Calculated properties

| Compound | System | Functional | Remark | Quadrupole coupling constant C_Q(²⁷Al) [MHz] | net unpaired spin inside the atomic Voronoi polyhedron [electrons] |
|---|---|---|---|---|---|
| theta-Al2O3 | Vac_{O}–Vac_{Al} center, charge -2, spin 1/2, on the Al site with 4 O at a mean 1.77 Å and the O site with 3 Al at a mean 1.83 Å, about Cs symmetry, nucleus: Al with 5 O at 1.85 to 1.99 Å, with the most spin, mean of 2 alike | PBEsol on HSE06 geometries | - | 6.15 | 0.284 |
| AlN | P_{Al}, charge +1, spin 1/2, about Cs symmetry, nucleus: Al with 4 N at 1.88 to 1.90 Å, 5.18 Å from the atom with the most spin, mean of 2 alike | DD-PBE0 on HSE06 geometries | this charge is never the stable one | 1.83 | 0.003 |